Calculated properties

- BaZnGa2Al (I-4m2): r²SCAN E$_{form}$ -0.43 eV/atom
- trigonal BaGd$_2$Se$_3$ (P$\bar{3}$m1): r²SCAN (remark: not the ground state) E$_{form}$ -2.11 eV/atom